Calculated properties

Ti4RuNi3Si4 in Pm, Bi substituting for Si (site 4 of 4), 1 in 8 by DFT (PBEsol) → substitution energy 2.53 eV